crystal, symmetry, theory, cell volume per atom [Å^3/atom]
Sc2InBiO6, Cm, SevenNet-0 (machine-learned potential), 13.1